Calculated properties

Ge/Co(0001) surface alloy with 0.25 ML Ge in the top layer by RPBE (remark: the added element's arrangement is assumed) => first moment of the d-projected DOS of top-layer Co, relative to the Fermi level -1.45 eV